Calculated properties

We ran HSE on RbKZnTe (space group F-43m) (constrained to the RbKHgTe lattice) and found that its computed Eg is 2.3 eV.
When Zr4PtIn2Ga (space group I4mm) is calculated with HSE, the computed Eg is 0.0 eV.
When C22H14N2O2S (space group C2/c) is calculated with HSE06+D3(BJ), the computed Eg is 2.5 eV.
We ran M06-SX on C16H10HgN4O2 (space group P-1) (at 2 gigapascals) and found that its computed Eg is 2.7 eV.